Calculated properties

Within HSE06+D3(BJ), H at an S vacancy near the interface of hexagonal BN with monolayer MoS2 (distance to interface 1 = 1.5 Å, in 1L-MoS2) (remark: one site in one model; the defect moves or rebonds away from this site; includes a wider rearrangement of the stack; not checked against measurements) is found to have a passivation ΔE referenced to molecular H2, midgap Fermi level of single-layer MoS2, negative if exothermic of -0.54 eV.
Within HISS, a near-interface O vacancy complexed with 2 H atoms at o-Hf0.5Zr0.5O2(100)/a-SiO2 (in o-Hf0.5Zr0.5O2, 1.8 Å away from interface 1) (remark: one site in one model; the defect moves or rebonds away from this site; the passivant doesn't stay bonded at the defect; not checked against measurements) is found to have a passivation energy referenced to molecular H2, negative when exothermic, with EF at mid-gap of orthorhombic Hf0.5Zr0.5O2 of -0.53 eV.
a Si vacancy with 4 added H atoms near the Si3N4/Si(001) interface (in the silicon, 1.2 Å away from interface 1) was studied in hybrid DFT (HSE06) (remark: one site in one model; includes a wider rearrangement of the stack; the carrier is trapped on other atoms nearby; not checked against measurements), where its reaction energy ΔE for passivation with a reservoir of H2 molecules (Fermi level in the middle of the silicon band gap, negative when exothermic) equals -2.25 eV.
Within hybrid DFT (HSE06), a Zn vacancy with added 2 H near the interface of amorphous Al2O3 on ZnO(11-20) (at a depth of 2.3 Å in the ZnO from interface 1) (remark: one site in one model; not checked against measurements) is found to have a ΔE_rxn for passivation at EF = (EC + EV)/2 of ZnO (molecular H2 reservoir, negative = exothermic) of -5.58 eV.
Ge on Ga's site with added H near the interface of Al2O3 on GaN(0001) (3.5 Å into the GaN from its (0001) gallium-face interface with Al2O3 (interface 1)) was studied in hybrid DFT (HSE06) (remark: one site in one model; the passivant doesn't stay bonded at the defect; its depth differs with its charge; not checked against measurements), where its ΔE_rxn for passivation at EF = (EC + EV)/2 of GaN (molecular H2 reservoir, negative = exothermic) equals -0.17 eV.
substitutional B on the Si site with added H near the HfO2/Si(001) interface (depth 0.0 Å into a-HfO2 above interface 1, the upper Si(001) face) was studied in hybrid DFT (HSE06) (remark: one site in one model; includes a wider rearrangement of the stack; the passivant doesn't stay bonded at the defect; not checked against measurements), where its reaction energy ΔE for passivation with a reservoir of H2 molecules (Fermi level in the middle of the silicon band gap, negative when exothermic) equals -0.60 eV.
an ordinary Si-Si bond with an additional hydrogen atom close to the interface between SiO2 and Si0.75Ge0.25(001) coherently strained to Si (at a depth of 1.6 Å in the Si0.75Ge0.25 from interface 1) was studied in HISS (remark: one site in one model; not checked against measurements), where its ΔE_rxn for passivation at EF = (EC + EV)/2 of Si0.75Ge0.25 (molecular H2 reservoir, negative = exothermic) equals 1.14 eV.
Within HISS, a Si vacancy decorated with 4 H atoms near the SiO2/Si(001) interface, model 2 (in the silicon, 2.7 Å away from interface 1) (remark: one site in one model; includes a wider rearrangement of the stack; not checked against measurements) is found to have a reaction energy ΔE for passivation with a reservoir of H2 molecules (Fermi level in the middle of the silicon band gap, negative when exothermic) of -2.27 eV.
N on Si's site with added H near the interface of pseudomorphic Si0.75Ge0.25 on Si(001) (in the silicon, 0.3 Å away from interface 1) was studied in DFT (r2SCAN) (remark: one site in one model; not checked against measurements), where its ΔE_rxn for passivation at EF = (EC + EV)/2 of Si0.75Ge0.25 (molecular H2 reservoir, negative = exothermic) equals -0.62 eV.